Simulation summary

Within LDA, trigonal InGa<sub>3</sub>Al<sub>2</sub>N<sub>6</sub> (P31m) (remark: doubtful: it includes the strain energy of another functional's geometry) is found to have a formation energy of -1.0 eV per atom.
The (11-20) facet of hexagonal CaVGe<sub>3</sub> (P6<sub>3</sub>/mmc) (9.2 Å slab) was studied in PBEsol, where its net magnetic moment equals 0.1 μB per atom.
Within LDA+U, the Pt<sub>Cr</sub> defect in monoclinic KCrO<sub>2</sub> (C2/m) (substituted fraction x = 1/8) is found to have a calculated gap between filled and empty levels of 0.602 eV.
Within PET-OMat-S (machine-learned potential), Ta substituting for Zr (site 2 of 2) in ScHfZr2 (Pnma) (1 in 16) is found to have a substitution energy of 0.6 eV.
The Mg<sub>Ir</sub> defect (13-fold site) in tetragonal Ir<sub>3</sub>Si (I4/mcm) (substituted fraction x = 1/24) was studied in BEEF-vdW, where its density of states within about 0.4 eV of the Fermi level equals 0.619 states/eV per atom.
Within r²SCAN, D1a TiCu<sub>4</sub> is found to have a lattice constant a of 5.815 Å and a lattice constant c of 3.643 Å. In the lab, it shows a = 5.84, c = 3.62 Å (α, D1a, MoNi4 type).
Within PET-MAD-S 1.6 (machine-learned potential), a neutral H interstitial in NbV2 (Fd-3m) (24-atom cell, Nb-rich) is found to have a formation energy of -0.4 eV.
Ag2CuAl2 (R-3m) was studied in MACE-MPA-0 (machine-learned potential), where its volume equals 16 Å³ per atom.
The (100) facet of monoclinic In<sub>2</sub>AlAs<sub>3</sub> (C2) (12.6 Å slab) was studied in r2SCAN+D3(BJ), where its ionization potential equals 5.3 eV.
The Ga<sub>B</sub> defect (site 2 of 2) in hexagonal AlB<sub>2</sub>P<sub>3</sub> (P6<sub>3</sub>mc) (substituted fraction x = 1/16) was studied in HSE06, where its substitution energy equals 0.4 eV.
Within vdW-DF-C09, the Si<sub>As</sub> defect (site 3 of 5) in monoclinic In<sub>2</sub>Al<sub>4</sub>PAs<sub>5</sub> (Cm) (substituted fraction x = 1/15) is found to have a calculated widest gap near the Fermi level of 1.069 eV and a calculated gap between filled and empty levels of 0.000 eV.
Within HSE06, a (100) film of Pt2Pd2Sn (about 9 Å thick ({100} on the underlying tetragonal axes)) is found to have a calculated band gap of 0.0 eV.